Calculated properties

According to DFT (r2SCAN), a (101) slab of ErLuH2O2 (P-4m2) (remark: may be polar) has a surface energy of 1.23 J/m².
According to r2SCAN+rVV10, Sn3GeSe4 (Pm) has a total magnetic moment per atom of 0.00 Bohr magnetons per atom.
According to DFT (r2SCAN), the (010) surface of NaLi3Be2F8 (Ima2) has a surface energy of 0.39 J/m².
At the DFT (r2SCAN) level, Pd3ThSe4 (Pm-3n) shows a total magnetic moment per atom of 0.00 Bohr magnetons per atom.
According to r2SCAN with the gap of HSE06, with independent particles, Ba3Sr2Ge2N6 (C2/m) has a thin-film extinction coefficient (k) at λ = 193 nm of 1.16 and a 193 nm refractive index (RI) of the film of 2.19.
At the DFT (r2SCAN) level, V6NiBe (Pm-3) shows an average volume per atom of 12.3 A^3/atom.
At the r2SCAN's bands fitted to HSE06's (with spin-orbit coupling) level, LiTaSe2 (R-3m) (temperature: 300, bands: hse06, carriers: holes, doping: 19) shows an Eg used (HSE06+SOC) of 1.04 eV.
According to perturbation theory (r2SCAN), HgAs2 (P41212) (temperature: 600, bands: hse06, carriers: electrons, doping: 19) has an AMSET input high-frequency relative permittivity of 16.1.
According to DFT (r2SCAN), ZrNb2WO4(AsO4)4 (P4) has a formation enthalpy of -2.07 eV/atom.
According to DFT (PBEsol), YPt3O6 (Cmmm) has a G of 62 GPa and a Young's modulus of elasticity of 169 GPa.
According to DFT (r2SCAN), GeTe2 (I41/acd) (temperature: 300) has a κL along c at 300 K (r2SCAN-BTE) of 0.30 W m⁻¹ K⁻¹.
At the DFT (r2SCAN) level, a (31-1) slab of Zr2Mo2C3 (C2/m) shows a surface energy of 1.89 J/m².
At the r2SCAN+U level, Ni3MnO4 (Pm-3m) shows a bulk elastic modulus of 196 GPa.
At the DFT (r2SCAN) level, YB (R-3m) shows a bulk resistivity at room temperature of 42.9 μΩ cm.
In the lab, Rh2O3 (phase not stated) shows a formation enthalpy of -0.7939 eV/atom (298 K). According to hybrid DFT (HSE06), Rh2O3 (Ia-3) has a formation enthalpy of -0.74 eV/atom.
According to r2SCAN+rVV10, Cs5SnBi2P (P21/c) has a G of 8 GPa and a Young's modulus of elasticity of 20 GPa.